{"compound": "La2Se3", "space_group": "Pnma", "method": "r2SCAN+rVV10", "density ρ [g/cm^3]": 6.11, "energy relative to competing phases [meV atom⁻¹]": -69, "cohesive energy (E_coh) [eV per atom]": 5.67, "expt.": "La2Se3 (I-43d): density = 6.32 g/cm³, cohesive energy = 5.11 eV per atom (heats of formation)"}
{"compound": "RhPdGa2", "space_group": "P4/mmm", "method": "r²SCAN", "E_f [eV per atom]": -0.60}
{"compound": "HfNi8InGa6", "space_group": "Pm-3m", "method": "r2SCAN+rVV10", "average volume per atom [Å³/atom]": 12.7}
{"compound": "W4Si11N20", "space_group": "P-3m1", "method": "HSE06", "computed minimum direct energy gap [eV]": 3.04, "computed Eg (with SOC) [eV]": 2.66}
{"compound": "Ba3Ca4H12BrCl", "space_group": "P-6", "system": "(0001) surface", "method": "r²SCAN", "specific surface energy [J m⁻²]": 0.46}
{"compound": "(101) Ca6Sn13Te20 surface", "space_group": "P4/mmm", "method": "r2SCAN+rVV10", "remark": "perhaps lowered by a distortion", "specific surface energy [J m⁻²]": 0.37}
{"compound": "(0001) Sc2Hf2Hg2InB8 surface", "space_group": "P3m1", "method": "r²SCAN", "specific surface energy [J m⁻²]": 0.19}
{"compound": "BeSiB2N4", "space_group": "Pmn2_1", "method": "r²SCAN", "E_f [eV per atom]": -1.23}
{"compound": "Mn2SiN3", "space_group": "Cmc2_1", "method": "a learned potential, on slabs that it relaxed and DFT didn't", "weighted surface energy ⟨γ⟩ from the Wulff construction (slabs optimised with an ML potential, not with DFT) [J m⁻²]": 1.56, "surface area share of the dominant form in the equilibrium morphology (slabs relaxed by ML potential, not DFT) [%]": 33, "Wulff shape flatness (MLIP-relaxed slabs, no DFT relaxation)": 1.03, "elongation of the Wulff construction from slabs optimized with a machine learning interatomic potential but not with DFT": 1.12, "Wulff shape sphericity (MLIP-relaxed slabs, no DFT relaxation)": 0.90}
{"compound": "K3Mn2H2Cl5", "space_group": "Immm", "method": "r2SCAN+rVV10", "electron density-of-states effective mass [m0]": 11.75, "density of states effective mass of holes mdh [m0]": 7.27, "smallest splitting between the lowest and next conduction bands near the conduction band minimum [eV]": 0.00, "smallest principal value of the conduction-band effective mass tensor [m0]": 6.13, "heaviest principal electron mass [m0]": 35.42, "splitting between the spin-up and spin-down conduction band minima [eV]": 0.00}
{"compound": "Na2BiTaO6", "space_group": "P2_1/c", "method": "r2SCAN+rVV10", "net magnetization [μ_B/atom]": 0.00}
{"compound": "RbLa3Hf4Ta2Te2O24", "space_group": "P-3", "method": "HSE06", "computed minimum direct energy gap [eV]": 5.04}
{"compound": "RbKBa5Nb8O26", "space_group": "P4/mmm", "system": "compare: mixture", "method": "LDA against the same mixture relaxed again", "ΔE_LDA vs. competing-phase mixture [meV atom⁻¹]": 47}
{"compound": "(10-13) Ti2Be3Ga surface", "space_group": "P6_3/mmc", "method": "r²SCAN", "specific surface energy [J m⁻²]": 2.21}
{"compound": "Zr2Si3S", "space_group": "Cmcm", "method": "r²SCAN", "net magnetization [μ_B/atom]": 0.00}
{"compound": "(01-18) Nb5WOs2 surface", "space_group": "R-3m", "method": "r²SCAN", "electron work function [eV]": 4.50}
{"compound": "Na4Li3Ag2Mg3Te8", "space_group": "P3m1", "system": "neutral Na vacancy (V_{Na}), sodium-rich environment", "method": "r²SCAN", "defect formation enthalpy ΔHf [eV]": 2.77}
{"compound": "V2FePd3", "space_group": "P4/mmm", "system": "neutral Fe vacancy (Vac_{Fe}), iron-rich environment", "method": "r²SCAN", "defect formation enthalpy ΔHf [eV]": 1.29}
{"compound": "h-BN-type ZnO", "method": "HSEsol", "net magnetization [μ_B/atom]": 0.00, "expt.": "ZnO (P63mc): saturation moment per atom = 0.0045 μB (298 K, defect-induced magnetism, 480 nm thick film, maximum versus thickness; bulk is diamagnetic, SQUID magnetometry)"}
{"compound": "Fe2N", "space_group": "Pnnm", "method": "r²SCAN", "E_f [eV per atom]": 0.00, "expt.": "Fe2N (ζ orthorhombic, Pbcn): formation enthalpy = -0.9 kcal/mol"}
{"compound": "YbRh3Ge2", "space_group": "Imma", "system": "interstitial He atom (He_{i})", "method": "r²SCAN", "E_bind (single He interstitial) [eV]": -1.40, "partial atomic volume of a single added He atom [Å³]": 3.3, "He-induced change in net cell magnetic moment (one atom added) [μB]": 0.03}
{"compound": "Zn12Sn12BiAs6P17", "space_group": "P1", "method": "r2SCANh", "computed Eg (with SOC) [eV]": 1.21, "density ρ [g/cm^3]": 4.99, "energy relative to competing phases [meV atom⁻¹]": 16}
{"compound": "(100) InNHF surface", "space_group": "P2_1", "method": "HSE06, as a correction to r2SCAN+rVV10", "IP (HSE06, most stable facet) [eV]": 7.53, "electron affinity (EA) from the HSE06 hybrid functional [eV]": 4.77}
{"compound": "Si4CS6", "space_group": "F-43m", "method": "r2SCAN+rVV10", "density ρ [g/cm^3]": 2.48, "energy relative to competing phases [meV atom⁻¹]": 157, "cohesive energy (E_coh) [eV per atom]": 4.65}